Simulation summary

| compound | space group | case | method | calculated E_gap [eV] | experiment |
|---|---|---|---|---|---|
| ZnTiO3 | P-1 | - | r2SCAN+D3(BJ) | 3.6 | ZnTiO3 (R-3): band gap = 3.1 eV |
| tetragonal Ir2 Ru1 W3 | No. 123 | (101) surface plane, thickness t = 10.7 Å | DFT-PBEsol | 0.0 | - |